Simulation summary

orthorhombic ZnRh3Mg2 in #65 was studied in r²SCAN, where its ε2 at 0.5 eV excluding the intraband (Drude) term equals 54, its ε2 at 0.75 eV excluding the intraband (Drude) term equals 23, its ε2 at 1 eV excluding the intraband (Drude) term equals 15, its ε2 at 1.25 eV excluding the intraband (Drude) term equals 13, its ε2 at 1.5 eV excluding the intraband (Drude) term equals 11 and its ε2 at 2 eV excluding the intraband (Drude) term equals 10.
Within r2SCAN+U, tetragonal Co2O5P in #141 is found to have an ε2 at 3 eV excluding the intraband (Drude) term of 0.55 and an ε2 at 5 eV excluding the intraband (Drude) term of 1.6.
tetragonal Al3Ni9C in #123 was studied in r²SCAN, where its ε2 at 3 eV excluding the intraband (Drude) term equals 8.6 and its ε2 at 5 eV excluding the intraband (Drude) term equals 8.1.
tetragonal ZnAu7Ba2 in #115 was studied in r²SCAN, where its ε2 at 0.5 eV excluding the intraband (Drude) term equals 41, its ε2 at 0.75 eV excluding the intraband (Drude) term equals 20, its ε2 at 1 eV excluding the intraband (Drude) term equals 32, its ε2 at 1.25 eV excluding the intraband (Drude) term equals 27, its ε2 at 1.5 eV excluding the intraband (Drude) term equals 21 and its ε2 at 2 eV excluding the intraband (Drude) term equals 14.
PdRhTe3 in Cmc21 was studied in r²SCAN, where its ε2 at 3 eV excluding the intraband (Drude) term equals 14 and its ε2 at 5 eV excluding the intraband (Drude) term equals 5.6.
monoclinic MoNb3Ti in #8 was studied in r²SCAN, where its ε2 at 0.5 eV excluding the intraband (Drude) term equals 176, its ε2 at 0.75 eV excluding the intraband (Drude) term equals 92, its ε2 at 1 eV excluding the intraband (Drude) term equals 49, its ε2 at 1.25 eV excluding the intraband (Drude) term equals 28, its ε2 at 1.5 eV excluding the intraband (Drude) term equals 23 and its ε2 at 2 eV excluding the intraband (Drude) term equals 22.
Within r²SCAN, tetragonal PdRhMg6 in #139 is found to have an ε2 at 3 eV excluding the intraband (Drude) term of 8.2 and an ε2 at 5 eV excluding the intraband (Drude) term of 2.8.
triclinic CuBr3 in #2 was studied in r2SCAN+rVV10, where its ε2 at 0.5 eV excluding the intraband (Drude) term equals 54, its ε2 at 0.75 eV excluding the intraband (Drude) term equals 16, its ε2 at 1 eV excluding the intraband (Drude) term equals 10, its ε2 at 1.25 eV excluding the intraband (Drude) term equals 7.8, its ε2 at 1.5 eV excluding the intraband (Drude) term equals 7.7 and its ε2 at 2 eV excluding the intraband (Drude) term equals 7.0.